Calculated properties

Compound	System	Method	Remark	ΔE of dissociation at 0 K [eV]
gas-phase dissociation Ge(allyl)Cl3⁺ → GeCl3⁺ + allyl	-	ωB97M-V//ωB97X-D3(BJ)	not checked against measurements	1.89
reaction Mn(OH)(CO)3⁺(g) → Mn(CO)3(g) + OH⁺(g)	-	ωB97M-V//ωB97X-D3(BJ)	not checked against measurements; the double hybrid and the other functionals disagree; far from the other functionals	10.40
gas-phase dissociation MoCp2Cl⁻ → MoCpCl⁻ + Cp	-	ωB97M-V//ωB97X-D3(BJ)	not checked against measurements	3.73
the gas-phase dissociation ZrOI⁺ → ZrI⁺ + O	-	ωB97M-V//ωB97X-D3(BJ)	not checked against measurements	7.18
InO⁻(g) → In⁻(g) + O(g)	-	ωB97M-V//ωB97X-D3(BJ)	not checked against measurements; an atom's spin-orbit lowering may be too small	5.22
reaction Ni(CO)3(PH3)⁺(g) → Ni(CO)2(PH3)(g) + CO⁺(g)	-	ωB97M-V//ωB97X-D3(BJ)	not checked against measurements; the double hybrid and the other functionals disagree	8.05
the gas-phase dissociation OsS2⁺ → OsS⁺ + S	-	ωB97M-V//ωB97X-D3(BJ)	not checked against measurements; a ground state's spin is unsure	4.41
gas-phase dissociation IrCp(C2H4)(CO)⁻ → Ir(C2H4)(CO)⁻ + Cp	-	ωB97M-V//ωB97X-D3(BJ)	not checked against measurements; the ion is at best metastable; a dipole-bound anion wouldn't show in this basis	2.27
the gas-phase dissociation BH(OH2)⁺ → B(OH2)⁺ + H	-	ωB97M-V//ωB97X-D3(BJ)	not checked against measurements	3.06
BH(OH)⁻(g) → B(OH)(g) + H⁻(g)	-	ωB97M-V//ωB97X-D3(BJ)	not checked against measurements	1.58
gas-phase dissociation ZrCl4(NMe3)⁺ (in loosely held pieces) → ZrCl4⁺ + NMe3	-	ωB97M-V//ωB97X-D3(BJ)	not checked against measurements	3.88
the gas-phase dissociation GeF4(NHMe2)⁺ (in loosely held pieces) → GeF3(NHMe2) + F⁺	-	ωB97M-V//ωB97X-D3(BJ)	not checked against measurements	13.79
breakup of the free negative ion TaCl2Br⁻ into TaClBr⁻ and Cl fragments	-	ωB97M-V//ωB97X-D3(BJ)	not checked against measurements; a ground state's spin is unsure	4.60
the gas-phase dissociation ReO3H⁺ (rearranged) → ReO2H + O⁺	-	ωB97M-V//ωB97X-D3(BJ)	not checked against measurements; a ground state's spin is unsure	10.51
the gas-phase dissociation Ti(MeCp)Br3⁻ → TiBr3⁻ + MeCp	-	ωB97M-V//ωB97X-D3(BJ)	not checked against measurements; far from the other functionals	3.16
gas-phase dissociation PMe2(SMe)⁺ → PMe(SMe)⁺ + CH3	-	ωB97M-V//ωB97X-D3(BJ)	not checked against measurements	2.21
gas-phase dissociation Zr(vinyl)(OMe)3⁻ → Zr(vinyl)(OMe)2 + OCH3⁻	-	ωB97M-V//ωB97X-D3(BJ)	not checked against measurements; the ion is at best metastable	3.12
the gas-phase dissociation Ge(vinyl)⁻ → Ge + C2H3⁻	-	ωB97M-V//ωB97X-D3(BJ)	not checked against measurements; an atom's spin-orbit lowering may be too small	3.29
gas-phase dissociation TaCl3(OtBu)⁻ → TaCl3 + OtBu⁻	-	ωB97M-V//ωB97X-D3(BJ)	not checked against measurements; spin-contaminated; a ground state's spin is unsure	4.41
reaction InHBr2⁺(g) → InBr2(g) + H⁺(g)	-	ωB97M-V//ωB97X-D3(BJ)	not checked against measurements	6.42
the gas-phase dissociation Mo(OH)3⁺ → Mo(OH)2 + OH⁺	-	ωB97M-V//ωB97X-D3(BJ)	not checked against measurements; a ground state's spin is unsure	9.91
gas-phase dissociation BCl2(NHtBu)⁻ → BCl(NHtBu)⁻ + Cl	-	ωB97M-V//ωB97X-D3(BJ)	not checked against measurements; the ion is at best metastable; a dipole-bound anion wouldn't show in this basis	3.77
reaction SnHI3⁺(g) → SnI3(g) + H⁺(g)	-	ωB97M-V//ωB97X-D3(BJ)	not checked against measurements	6.98
unimolecular dissociation pathway HfCl3(OH)⁻ → OH⁻ + HfCl3 in vacuum	-	ωB97M-V//ωB97X-D3(BJ)	not checked against measurements	4.74
gas-phase dissociation MeCH=NH⁺ → CH2CHNH + H⁺	parent molecule: ethanimine	ωB97M-V//ωB97X-D3(BJ)	not checked against measurements	7.96
gas-phase I-loss channel [SiBrI2]⁺ → [SiBrI]⁺ + I	-	ωB97M-V//ωB97X-D3(BJ)	not checked against measurements	3.00
gas-phase dissociation SnMe3(SiH3)⁺ → SnMe3⁺ + SiH3	-	ωB97M-V//ωB97X-D3(BJ)	not checked against measurements	0.82
breakup of the free negative ion MoOS⁻ into MoS⁻ and O fragments	-	ωB97M-V//ωB97X-D3(BJ)	not checked against measurements	7.04
gas-phase dissociation SiHEt⁺ → SiEt + H⁺	-	ωB97M-V//ωB97X-D3(BJ)	not checked against measurements	8.65
breakup of the free negative ion GeClBr2⁻ into GeClBr⁻ and Br fragments	-	ωB97M-V//ωB97X-D3(BJ)	not checked against measurements	3.67
reaction RuOCl⁺(g) → RuCl(g) + O⁺(g)	-	ωB97M-V//ωB97X-D3(BJ)	not checked against measurements	9.13
reaction WF4(NH2)⁺(g) → WF3(NH2)(g) + F⁺(g)	-	ωB97M-V//ωB97X-D3(BJ)	not checked against measurements	14.09